Computed values

| Crystal | Space group | Theory | Remark | Result |
|---|---|---|---|---|
| Nb5Mo4 | I4/mmm | DFT-r2SCAN | - | shear modulus of elasticity 80.1 GPa; Young's modulus (Y) 214 GPa; ν 0.34; calculated density 9.31 g/cm^3; bulk modulus (K) 217 GPa; AU 0.49 |
| Na2FeF5 | C2/c | r2SCAN+U | - | volume per atom 13.3 A^3/atom |
| YCr6Ge6 | Amm2 | DFT-r2SCAN | - | Y 4d orbital occupancy per atom 2.3; occupied Y 4d band centre relative to EF -3.18 eV; Cr 3d orbital occupancy per atom 5.1; occupied Cr 3d band centre relative to EF -2.38 eV; Ge 4s orbital occupancy per atom 1.4; occupied Ge 4s band centre relative to EF -9.07 eV |
| AcRhPuO6 | P312 | DFT-r2SCAN | - | conduction-band effective mass 15.00 m₀ |
| SrMn7N10 | Pc | DFT-HSE06 | - | computed VBM–CBM gap 0.41 eV |
| Ce2Ir7 | R-3m | DFT-r2SCAN | - | volume per atom 17.7 A^3/atom |
| LaPd3Si | Imma | DFT-r2SCAN | - | bare intraband plasma frequency ħω_p 3.21 eV; minimum principal-axis bare plasma energy ħω_p,min 2.74 eV; energy of the lowest plasmon mode 11.10 eV; Q_LSP (−ε′/ε″) at 633 nm 0.01; solar-weighted absorptance of an optically thick sample 43 %; T_vis of a 10 nm film 26 % |
| Ba2Pd3Sn4Bi | P-4m2 | DFT-r2SCAN | - | average net Bader charge per Ba atom 1.26 e; average net Bader charge per Pd atom -0.84 e; average net Bader charge per Sn atom 0.05 e; average net Bader charge per Bi atom -0.22 e |
| CsRb4F5 | C2/m | DFT-r2SCAN | - | dNN(Rb–F) 2.78 angstrom; dNN(Cs–F) 2.93 angstrom |
| BaMg2Ag4Al | R-3m | DFT-r2SCAN | - | Ba 5p orbital occupancy per atom 6.0; occupied Ba 5p band centre relative to EF -13.94 eV; Ag 4d orbital occupancy per atom 9.9; occupied Ag 4d band centre relative to EF -5.32 eV; Al 3p orbital occupancy per atom 3.1; occupied Al 3p band centre relative to EF -3.30 eV |
| Y2InSbO7 | Imma | DFT-r2SCAN | - | stiffness coefficient c11 281 GPa; stiffness coefficient c12 123 GPa; stiffness coefficient c13 99.9 GPa; stiffness coefficient c22 331 GPa; stiffness coefficient c23 120 GPa; stiffness coefficient c33 309 GPa |
| Sr4Ru3O10 | I4/mmm | DFT-r2SCAN | metallic, and in good metals electrons carry most of the heat | K/μ 1.88; longitudinal speed of sound 6.75 km/s; transverse speed of sound 3.77 km/s; mean sound speed 4.19 km/s; ΘD 533 K; minimum lattice contribution to the thermal conductivity 1.4 W m-1 K-1 |
| Hf2Pt3Cu | P4mm | DFT-r2SCAN | - | average net Bader charge per Hf atom 1.88 e; average net Bader charge per Pt atom -1.19 e; average net Bader charge per Cu atom -0.20 e |
| CuGa2Al6 | Immm | DFT-r2SCAN | - | bare intraband plasma frequency ħω_p 6.38 eV; minimum principal-axis bare plasma energy ħω_p,min 6.13 eV; energy of the lowest plasmon mode 15.01 eV; solar-weighted absorptance of an optically thick sample 35 %; T_vis of a 10 nm film 6 %; width of the hyperbolic region 0.00 eV |
| Nb3WB4 | Pm | DFT-r2SCAN | - | Nb 4d orbital occupancy per atom 4.1; occupied Nb 4d band centre relative to EF -3.46 eV; W 5d orbital occupancy per atom 4.8; occupied W 5d band centre relative to EF -3.69 eV; B 2p orbital occupancy per atom 2.5; occupied B 2p band centre relative to EF -4.85 eV |
| Cs2LiCu3F12 | R-3m | r2SCAN shifted to the HSE06 gap | - | static index of refraction (electronic only) 1.75; ion-clamped dielectric constant 3.05; n at 589 nm 1.85; long-wavelength Δn 0.066; 589 nm birefringence 0.126; reciprocal dispersive power 7.2 |
| CsMg4SbAs2 | P4/mmm | r2SCAN+rVV10 | - | Vzz at the As nucleus -2.60 ×10²¹ V/m²; ηQ(As) 0.00; unsigned quadrupole coupling constant (QCC) of As 19.5 MHz; highest NQR transition frequency for As 9.76 MHz |
| Y2NbCo2 | Immm | DFT-r2SCAN | - | d ln μ/d ln V of the magnetic moment μ 5.51; bulk modulus (K) 92.2 GPa |
| YPtGa4 | Cmcm | DFT-r2SCAN | - | Y 4d orbital occupancy per atom 2.2; occupied Y 4d band centre relative to EF -2.95 eV; Pt 5d orbital occupancy per atom 8.9; occupied Pt 5d band centre relative to EF -4.39 eV; Ga 4s orbital occupancy per atom 1.1; occupied Ga 4s band centre relative to EF -6.72 eV |
| MgPd5Ga | P4/mmm | DFT-r2SCAN | - | electronic DOS at the Fermi energy 0.43 per eV per atom |
| Cm3ReN6 | Cmc21 | DFT-r2SCAN | - | volume per atom 15.0 A^3/atom |
| Y3SbAs2 | Immm | r2SCAN+rVV10 | - | stiffness coefficient c11 140 GPa; stiffness coefficient c12 23.9 GPa; stiffness coefficient c13 65.1 GPa; stiffness coefficient c22 179 GPa; stiffness coefficient c23 22.6 GPa; stiffness coefficient c33 144 GPa |
| Cu3MnTe4 | P-43m | r2SCAN+rVV10 | metallic, and in good metals electrons carry most of the heat | K/μ 2.64; longitudinal speed of sound 3.02 km/s; transverse speed of sound 1.51 km/s; mean sound speed 1.70 km/s; ΘD 176 K; minimum lattice contribution to the thermal conductivity 0.41 W m-1 K-1 |
| LaSi5 | C2/m | DFT-r2SCAN | - | plasma frequency 1.64 eV; Fermi velocity vF (rms) 4.46 ×10⁵ m/s; ρ0 × λ 88.7 ×10⁻¹⁶ Ω m²; plasma frequency along the direction where it is lowest 1.23 eV; max. plasma freq. 1.91 eV; ρλ along the most favorable axis 75.9 ×10⁻¹⁶ Ω m² |